Calculated properties

KAgSeF₆ (P312); DFT-r2SCAN; average Bader charge of K 0.92 e; average Bader charge of Ag 0.81 e; average Bader charge of Se 2.33 e; average Bader charge of F -0.68 e
KMnPuCl₆ (P-31c); r²SCAN+U; average Bader charge of K 0.89 e; average Bader charge of Mn 1.47 e; average Bader charge of Pu 2.08 e; average Bader charge of Cl -0.74 e
C10H16N2S2 (C2/c); r²SCAN+rVV10; average Bader charge of C 0.18 e; average Bader charge of H 0.05 e; average Bader charge of N -1.29 e; average Bader charge of S -0.03 e
MnPd5Sb (P4/mmm); DFT-r2SCAN; average Bader charge of Mn 0.97 e; average Bader charge of Pd -0.32 e; average Bader charge of Sb 0.65 e
CoPtSn4 (P4/mmm); DFT-r2SCAN; average Bader charge of Co -0.50 e; average Bader charge of Pt -1.31 e; average Bader charge of Sn 0.45 e
6H-SrMnO₃; r²SCAN+U; average Bader charge of Sr 1.64 e; average Bader charge of Mn 1.99 e; average Bader charge of O -1.21 e
NiRhCu₄ (P4/mmm); DFT-r2SCAN; average Bader charge of Ni -0.05 e; average Bader charge of Rh -0.20 e; average Bader charge of Cu 0.06 e
Ca₄Zn₃ (R-3m); DFT-r2SCAN; average Bader charge of Ca 1.24 e; average Bader charge of Zn -1.66 e
CoPt₃Ge₄ (Pm); DFT-r2SCAN; average Bader charge of Co 0.08 e; average Bader charge of Pt -0.69 e; average Bader charge of Ge 0.50 e
Ca₃Al₂TiSi₃O₁₃F₂ (P-1); DFT-r2SCAN; average Bader charge of Ca 1.64 e; average Bader charge of Al 2.62 e; average Bader charge of Ti 2.40 e; average Bader charge of Si 3.31 e; average Bader charge of O -1.59 e; average Bader charge of F -0.91 e
LiMn₂ZrSe₆ (P-3m1); r²SCAN+rVV10; average Bader charge of Li 0.89 e; average Bader charge of Mn 1.18 e; average Bader charge of Zr 1.99 e; average Bader charge of Se -0.87 e
LiAg₃Pt₂O₆ (C2/m); DFT-r2SCAN; average Bader charge of Li 0.90 e; average Bader charge of Ag 0.53 e; average Bader charge of Pt 1.61 e; average Bader charge of O -0.95 e
Ni₂PdTe₄ (Fd-3m); DFT-r2SCAN; average Bader charge of Ni 0.10 e; average Bader charge of Pd -0.25 e; average Bader charge of Te 0.01 e
Pb₅ZrTi₄O₁₅ (Cmm2); DFT-r2SCAN; average Bader charge of Pb 1.42 e; average Bader charge of Zr 2.63 e; average Bader charge of Ti 2.29 e; average Bader charge of O -1.26 e
Tl₄OIBr (P2₁/m); r²SCAN+rVV10; average Bader charge of Tl 0.61 e; average Bader charge of O -1.17 e; average Bader charge of I -0.59 e; average Bader charge of Br -0.68 e
Cs₂LiGeCl₅ (Cmc2₁); r²SCAN+rVV10; average Bader charge of Cs 0.86 e; average Bader charge of Li 0.90 e; average Bader charge of Ge 1.17 e; average Bader charge of Cl -0.76 e
NaBaBi (P-62m); r²SCAN+rVV10; average Bader charge of Na 0.77 e; average Bader charge of Ba 1.23 e; average Bader charge of Bi -2.00 e
LiAc₃Co₂O₉ (P-3m1); r²SCAN+U; average Bader charge of Li 0.90 e; average Bader charge of Co 1.65 e; average Bader charge of Ac 2.29 e; average Bader charge of O -1.23 e
WP₄O₁₂ (C2/m); r²SCAN+U; average Bader charge of W 2.66 e; average Bader charge of P 3.87 e; average Bader charge of O -1.51 e
Ti₁₀CoSb₅ (I422); DFT-r2SCAN; average Bader charge of Ti 0.99 e; average Bader charge of Co -1.44 e; average Bader charge of Sb -1.68 e
VPdSi (Pnma); DFT-r2SCAN; average Bader charge of V 1.09 e; average Bader charge of Pd -1.05 e; average Bader charge of Si -0.04 e
Ba6Ti2Nb10Si8O51 (P1); DFT-r2SCAN; average Bader charge of Ba 1.67 e; average Bader charge of Ti 2.34 e; average Bader charge of Nb 2.93 e; average Bader charge of Si 3.34 e; average Bader charge of O -1.39 e
spinel MgGa₂O₄ (Fd-3m); DFT-r2SCAN; average Bader charge of Mg 1.75 e; average Bader charge of Ga 1.99 e; average Bader charge of O -1.43 e
W₄Rh₅Zn (P4/mmm); DFT-r2SCAN; average Bader charge of W 0.74 e; average Bader charge of Rh -0.66 e; average Bader charge of Zn 0.35 e